Calculated properties

formula	space group	case	method	remark	result
AuSb	Fm-3m	neutral Sb vacancy (V_Sb), 32-atom supercell	HSE06 hybrid DFT	-	density of states within about 0.4 eV of the Fermi level 0.430 states/eV per atom
CaAu6Ge2	P4/mmm	neutral Au vacancy (V_Au) (12-fold site), 36-atom supercell	HSE06 hybrid DFT	-	density of states within about 0.4 eV of the Fermi level 0.254 states/eV per atom
YZn2Al2	Fmmm	-	r2SCAN meta-GGA	-	density of states within about 0.4 eV of the Fermi level 0.256 states/eV per atom
Mg6La2Si3	P31m	-	r2SCAN meta-GGA	-	density of states within about 0.4 eV of the Fermi level 0.192 states/eV per atom
Zr3Ti3NbN7	R3m	Hf on the Zr site (Hf_Zr) (site 2 of 3), 16.7% Hf-doped	r2SCAN+SOC	-	density of states within about 0.4 eV of the Fermi level 0.388 states/eV per atom
Ca2AgGa3Al4	P-4m2	neutral native Ca interstitial (Ca_i), 30-atom supercell	r2SCAN+SOC	-	density of states within about 0.4 eV of the Fermi level 0.265 states/eV per atom
Ru3GeSi2	P4/mmm	-	revTPSS	-	density of states within about 0.4 eV of the Fermi level 0.164 states/eV per atom
Co8Ni	I4/mmm	-	SCAN+rVV10	-	density of states within about 0.4 eV of the Fermi level 0.733 states/eV per atom; spin polarisation near the Fermi level -59.53 %; largest spin moment on one atom 1.866 μB
HfCoZn	P21/m	-	vdW-DF2	-	density of states within about 0.4 eV of the Fermi level 0.569 states/eV per atom
UOs2Si2	Fmmm	As substituting for Si, 1 in 16	rVV10	-	density of states within about 0.4 eV of the Fermi level 0.890 states/eV per atom; net spin moment of the cell 0.006 μB; largest spin moment on one atom 1.639 μB
Mn6FeCo	P4/mmm	Ru on the Fe site (Ru_Fe), site fraction 1/4	r2SCAN meta-GGA	doubtful: it relaxed to a cell whose proportions differ from the given one's by over 8%	density of states within about 0.4 eV of the Fermi level 0.553 states/eV per atom; spin polarisation near the Fermi level -33.39 %; net spin moment of the cell 35.66 μB; largest spin moment on one atom 3.851 μB
EuLaI4	C2/c	Te substituting for I (site 2 of 2), 1 in 16	HSE06 hybrid DFT	doubtful	density of states within about 0.4 eV of the Fermi level 0.069 states/eV per atom; spin polarisation near the Fermi level 2.33 %
Pb3GeTe12	I4/mmm	-	SG4	-	density of states within about 0.4 eV of the Fermi level 0.433 states/eV per atom
In4Ga4N7As	Pm	Cd on the Ga site (Cd_Ga) (site 2 of 4), 12.5% Cd-doped	BEEF-vdW	-	density of states within about 0.4 eV of the Fermi level 0.043 states/eV per atom
ZrSn3Te8	P2/m	-	HSE06+D3(BJ)	-	density of states within about 0.4 eV of the Fermi level 0.401 states/eV per atom
Mg4YCu	Cmmm	-	r2SCAN meta-GGA	-	density of states within about 0.4 eV of the Fermi level 0.498 states/eV per atom
La5Ir2O12	C2/m	-	HSE06 hybrid DFT	-	density of states within about 0.4 eV of the Fermi level 0.189 states/eV per atom
Nb5Ge2Sb	I4/mcm	-	HSE06 hybrid DFT	-	density of states within about 0.4 eV of the Fermi level 0.449 states/eV per atom
HfCoIn5	P4/mmm	neutral Hf-on-Co antisite defect (Hf_Co), 28-atom supercell	HSE06 hybrid DFT	-	density of states within about 0.4 eV of the Fermi level 0.398 states/eV per atom
Ba2FeWO6	Fm-3m	Al on the Fe site (Al_Fe), site fraction 1/4	r2SCAN meta-GGA	-	density of states within about 0.4 eV of the Fermi level 0.129 states/eV per atom; spin polarisation near the Fermi level -96.96 %; net spin moment of the cell 11 μB; largest spin moment on one atom 3.626 μB
Zr4PN2	Cmcm	-	HSE06 hybrid DFT	-	density of states within about 0.4 eV of the Fermi level 0.366 states/eV per atom
Ti3Ta2C4	C2/m	Mo substituting for Ta, 1 in 6	DFT (PBEsol)	-	density of states within about 0.4 eV of the Fermi level 0.337 states/eV per atom
ordered Zr1.5Ti0.5MoN3	P-1	neutral N vacancy (V_N) (next to 2 Mo, 1 Ti and 3 Zr), 36-atom supercell	DFT (PBEsol)	-	density of states within about 0.4 eV of the Fermi level 0.451 states/eV per atom
ordered Mg2Hf0.75Zr0.25Pb	I4/mmm	-	DFT (PBEsol)	-	density of states within about 0.4 eV of the Fermi level 0.505 states/eV per atom; shear modulus (Hill average) 44.28 GPa; Young's modulus (Hill average) 109.1 GPa; highest zone-centre vibration of the computed cell 275.6 cm⁻¹; energy of mixing from Mg2HfPb and Mg2ZrPb in the P4/mmm structure -0.006 meV/atom; Poisson's ratio (Hill average) 0.232